At the r2SCAN+rVV10 level, Nb2RhS6 (C2/m) shows a C46 of -0.6 GPa.

According to r²SCAN, tetragonal Sc2TiZnC (P4/mmm, no. 123) has a C11 of 247 GPa, a C12 of 29.4 GPa, a C13 of 54.7 GPa, a C33 of 273 GPa, a C44 of 88.6 GPa and a C66 of 76.3 GPa.

According to r²SCAN, SrLa2Mn6Ge6 (I4/mmm) has a C11 of 152 GPa, a C12 of 26.6 GPa, a C13 of 43.5 GPa, a C33 of 117 GPa, a C44 of 58.6 GPa and a C66 of 48.6 GPa.

According to r²SCAN, tetragonal Mg5IrAg4 (P4/mmm, no. 123) has a C11 of 117 GPa, a C12 of 65.5 GPa, a C13 of 72.8 GPa, a C33 of 83.7 GPa, a C44 of 60.9 GPa and a C66 of 60.2 GPa.

According to r²SCAN, orthorhombic LaYAu2 (Amm2, no. 38) has a C11 of 112 GPa, a C12 of 63.3 GPa, a C13 of 72.1 GPa, a C22 of 97.3 GPa, a C23 of 59.6 GPa and a C33 of 117 GPa.

At the r²SCAN level, orthorhombic Ca6Au5Bi (Cmmm, no. 65) shows a C11 of 82.9 GPa, a C12 of 40.6 GPa, a C13 of 34.6 GPa, a C22 of 76.2 GPa, a C23 of 32.1 GPa and a C33 of 89.0 GPa.

According to r2SCAN+U, Ca2CrTiO6 (P21/c) has a C46 of 1.1 GPa.

At the r2SCAN+U level, monoclinic Sr2HfMoO6 (P21/c, no. 14) shows a C46 of 1.5 GPa.

According to r²SCAN, tetragonal FeIr4ZnGa2 (P4/mmm, no. 123) has a C11 of 405 GPa, a C12 of 156 GPa, a C13 of 192 GPa, a C33 of 365 GPa, a C44 of 127 GPa and a C66 of 83.0 GPa.

According to r²SCAN, tetragonal Pd2AgZn5 (I4/mmm, no. 139) (remark: elastically unstable) has a C11 of 201 GPa, a C12 of 52.7 GPa, a C13 of 117 GPa, a C33 of 142 GPa, a C44 of 61.6 GPa and a C66 of -4.3 GPa.

At the r²SCAN level, CsCl-type NiGa shows a C11 of 202 GPa, a C12 of 166 GPa and a C44 of 97.0 GPa.

At the r2SCAN+rVV10 level, monoclinic La4IrAsS2 (P2/m, no. 10) shows a C11 of 126 GPa, a C12 of 43.6 GPa, a C13 of 57.1 GPa, a C22 of 118 GPa, a C23 of 50.6 GPa and a C33 of 119 GPa.

At the r²SCAN level, tetragonal Ca2Au4AlSi3 (P-4m2, no. 115) shows a C11 of 157 GPa, a C12 of 55.6 GPa, a C13 of 86.3 GPa, a C33 of 157 GPa, a C44 of 42.3 GPa and a C66 of 31.8 GPa.

At the r2SCAN+rVV10 level, monoclinic rhenium trioxide fluoride (P2/c, no. 13) shows a C44 of 10.7 GPa, a C55 of 17.7 GPa, a C66 of 17.9 GPa, a C15 of 1.1 GPa, a C25 of 9.0 GPa and a C35 of -7.8 GPa.

At the r2SCAN+rVV10 level, triclinic C13H7Cl3O2 (P-1, no. 2) shows a C11 of 17.6 GPa, a C12 of 4.7 GPa, a C13 of 10.8 GPa, a C22 of 12.2 GPa, a C23 of 8.7 GPa and a C33 of 20.4 GPa.

According to r2SCAN+U, monoclinic Fe9Al15O32 (C2, no. 5) has a C11 of 347 GPa, a C12 of 148 GPa, a C13 of 125 GPa, a C22 of 339 GPa, a C23 of 120 GPa and a C33 of 363 GPa.

At the r²SCAN level, tetragonal Sr3Sn2O7 (I4/mmm, no. 139) shows a C11 of 268 GPa, a C12 of 63.9 GPa, a C13 of 83.3 GPa, a C33 of 263 GPa, a C44 of 74.1 GPa and a C66 of 75.2 GPa.

According to r²SCAN, rhombohedral Ag3Hf3S8 (R-3m, no. 166) (remark: elastically unstable) has a C11 of 117 GPa, a C12 of 58.5 GPa, a C13 of 51.4 GPa, a C33 of 101 GPa, a C44 of -2.8 GPa and a C14 of 9.4 GPa.

According to r²SCAN, tetragonal Ho5Ni2Bi (I4/mcm, no. 140) has a C11 of 89.0 GPa, a C12 of 58.3 GPa, a C13 of 54.7 GPa, a C33 of 76.2 GPa, a C44 of 36.0 GPa and a C66 of 22.0 GPa.

According to r²SCAN, Ni5B16 (Pmma) has a C44 of 179 GPa, a C55 of 164 GPa and a C66 of 174 GPa.

At the r²SCAN level, monoclinic La3Co2Si4 (C2/m, no. 12) shows a C44 of 49.4 GPa, a C55 of 45.5 GPa, a C66 of 71.6 GPa, a C15 of 9.6 GPa, a C25 of 7.4 GPa and a C35 of 10.0 GPa.

According to r2SCAN+rVV10, triclinic C9H10Br2O (P-1, no. 2) has a C45 of 0.9 GPa, a C46 of -1.8 GPa and a C56 of -0.7 GPa.

According to r2SCAN+rVV10, Na3Sr3GaAs4 (P63mc) has a C11 of 69.4 GPa, a C12 of 23.4 GPa, a C13 of 19.7 GPa, a C33 of 75.7 GPa and a C44 of 23.7 GPa.

At the r²SCAN level, tetragonal Ca2RhPd3Ga4 (P-4m2, no. 115) shows a C11 of 127 GPa, a C12 of 81.2 GPa, a C13 of 92.0 GPa, a C33 of 131 GPa, a C44 of 29.6 GPa and a C66 of 37.7 GPa.